First-principles data

* (001)-oriented CuPSiZr surface (P4/nmm): r²SCAN surface energy 1.67 J/m2
* Fm-3m PbS(100) on P-6m2 InSe(0001), fit 2: r2SCAN+rVV10 with HSE06 band edges valence offset (film less substrate) 1.26 eV, conduction offset (film less substrate) 0.601 eV
* GaAs₀.₄₃₇₅Sb₀.₅₆₂₅/In₀.₆₈₇₅Ga₀.₃₁₂₅As interface on a (110) InP substrate: HSE06 with spin–orbit coupling electron barrier from the first layer into the second -0.566 eV, hole barrier from the first layer into the second 0.372 eV, computed first layer's gap 0.695 eV, computed second layer's gap 0.500 eV
* RbCaF₃(100) covered by Pd₄S(001): r2SCAN+rVV10 (remark: this method failed a lab check: work of separation) work of separation 0.670 J/m²
* Sr₃P₂O₈(0001)/Rb₂O(111) interface: r2SCAN+rVV10 with HSE06 band edges valence offset (film less substrate) -1.46 eV, conduction offset (film less substrate) 3.33 eV
* AsGe₃La₂Pd₄ (P4mm): r²SCAN bulk modulus 113 GPa
* PdCu₃(100) on a triclinic HfZrO₄(001) [baddeleyite (001)] substrate: r2SCAN+rVV10 with HSE06 band edges (remark: this method failed a lab check: a barrier's change between two metals on one substrate) electron barrier 1.52 eV, hole barrier 3.85 eV
* FeAs₂(010)/rhombohedral Al₂O₃(011̄2) interface: r2SCAN+rVV10 with HSE06 band edges valence offset (film less substrate) 2.35 eV, conduction offset (film less substrate) -4.53 eV
* Bi₂O₂Te(103) covered by NbIr(100), fit 2: r2SCAN+rVV10 (remark: this method failed a lab check: work of separation) work of separation 2.61 J/m²
* Mg₄Ta₂O₉(0001) covered by Nb(110), fit 2: r2SCAN+rVV10 (remark: this method failed a lab check: work of separation) work of separation 0.873 J/m²
* Ca₃VN₃(001) covered by MgH₂(101): r2SCAN+rVV10 work of separation 1.33 J/m², shortest distance across 2.16 Å, interface dipole 0.359 eV
* P42/mnm GeO2(110) on I-42d AgGaSe2(101): r2SCAN+rVV10 with HSE06 band edges valence offset (film less substrate) -2.82 eV, conduction offset (film less substrate) -0.455 eV
* Ca₂PI(0001) covered by Li(111): r2SCAN+rVV10 shortest distance across 2.72 Å, interface dipole -0.746 eV
* MoSi₂(101) on a La₂Hf₂O₇(110) substrate: r2SCAN+rVV10 with HSE06 band edges (remark: this method failed a lab check: a barrier's change between two metals on one substrate) electron barrier 2.43 eV, hole barrier 3.47 eV
* Mg₂Sn(110)/RbBr(110) interface: r2SCAN+rVV10 with HSE06 band edges valence offset (film less substrate) 4.56 eV, conduction offset (film less substrate) -0.761 eV
* Fm-3m Na2O(110) on Cmc21 SrBi2Ta2O9(100), fit 2: r2SCAN+rVV10 with HSE06 band edges valence offset (film less substrate) 0.655 eV, conduction offset (film less substrate) 0.512 eV